Computed values

Formula, Symmetry, Case, Method, Remark, log10 of the argon solubility (atoms per host atom) at 100 °C, log10 of the argon solubility (atoms per host atom) at 400 °C, log10 of the argon solubility (atoms per host atom) at 800 °C
WN (tungsten mononitride), Pm-3m, "interstitial argon atom, Ar takes a site of N and pushes that atom out, under 1 bar of Ar, if no compound forms", RPBE on rescaled r2SCAN geometries, "not checked against measurements; the lowest interstitial has a host atom off its site, which may take a high barrier to reach; in the undisturbed crystal it would dissolve less, bind to vacancies much more strongly and perhaps move faster; the small cell strains the interstitial, raising its energy", -136.7, -78.5, -51.5